Simulation summary

crystal	space group	system	theory	harmonic average of the effective mass of holes over crystal directions [m_0]
rhombohedral BaSrHfSnO6	R-3m	superlattice with 2/2 periodicity	LDA	1.110